Task: estimate the r²SCAN result for Sn3GeO5 (P21).
Answer: m<sub>e</sub>* (10° from c*) 0.56 m₀, m<sub>e</sub>* at 10° from a 0.70 m₀ and electron effective mass along [010] 1.8 m₀